Computed values

PBEsol predicts that cubic MgCa3F8 [Pm-3m] (remark: doubtful: it includes the strain energy of another functional's geometry) has a formation energy referenced to the Fm-3m phases of CaF2 and MgF2 of 27.51 meV per atom. r2SCAN gives tetragonal MgCaF4 [P4/mmm] (remark: doubtful) a formation energy referenced to the Fm-3m phases of CaF2 and MgF2 of 53.50 meV per atom. PBE gives cubic Mg3CaF8 [Pm-3m] (remark: doubtful: the cell and its end members may not have kept one structure) a formation energy referenced to the Fm-3m phases of CaF2 and MgF2 of 39.08 meV per atom.